Calculated properties

r2SCAN meta-GGA predicts that a Ga atom (bonded to 5 O and 1 H; to 5 O without the defect; 1.84 Å from the defect) at an O vacancy holding two H (charge 0; as two H on metals; the missing O was bonded to 1 In, 1 Ga and 1 Zn; nearest metals Ga at 1.8 Å, Zn at 2.2 Å, In at 2.3 Å, Zn at 2.8 Å and Ga at 3.6 Å) in InGaZnO4 in the amorphous phase (remark: such values missed their lab check; a learned potential made the glass; includes a lasting rearrangement of the glass) has a ⁷¹Ga NMR quadrupolar coupling parameter C_Q of -11.0 MHz and an electric field gradient asymmetry parameter of 0.54.